First-principles data

We ran r2SCAN+rVV10 with HSE06 band edges on an oxygen atom occupying a bromine lattice site in YCaLiBr6 in P-31c, trigonal and found that its acceptor ionization energy (0/-1) is 1.33 eV and its E_c − ε(0/-1) is 3.89 eV. When N on S's site in Ba2BiInS5 in Cmc21 (site 4a at 0 0.04 0.63) is calculated with r2SCAN+rVV10 with HSE06 band edges (remark: further charges may be stable), the number of unpaired electrons per defect of charge 0 is 1 and the number of unpaired electrons per defect of charge -1 is 0.00. We ran r2SCAN on the gallium-silicon pair (Ga_Al–Si_Al) in α-Al2O3 in R-3c, rhombohedral (remark: some electrons of Ga_Al–Si_Al(-3) may be the host's own) and found that its metastable ε(-2/-3) − E_v is 6.19 eV. We ran r2SCAN on the (103) surface of RuMnYSi2 in I-4m2, tetragonal (a half-occupied layer of Mn termination above Si) and found that its electron work function is 3.89 eV. We ran r2SCAN with HSE06 band edges on interstitial Al in InAlP2 in I-42d (in the growth that favours it most) (remark: further charges may be stable) and found that its E_f(q = +3, E_F = E_VBM) is 0.07 eV, its E_f(q = +2, E_F = E_VBM) is 1.12 eV, its E_f(q = +1, E_F = E_VBM) is 2.63 eV and its E_f(q = 0, E_F = E_VBM) is 4.94 eV. We ran r2SCAN with HSE06 band edges on an interstitial hydrogen atom in trirutile Ta2MgO6 (growth conditions giving the lowest defect formation energy) and found that its midgap formation energy is 0.19 eV. When an interstitial hydrogen atom in GaSe in C2/m, monoclinic (growth conditions giving the lowest defect formation energy) is calculated with r2SCAN+rVV10 with HSE06 band edges, the E_f(q = +1, E_F = E_VBM) is 0.51 eV, the E_f(q = 0, E_F = E_VBM) is 2.30 eV and the E_f(q = -1, E_F = E_VBM) is 3.10 eV. We ran r2SCAN with HSE06 band edges on a chlorine atom occupying an oxygen lattice site in AlSiO3 in P-31m, trigonal and found that its PL band width W(300 K) for hole capture by the 0 state is 0.87 eV.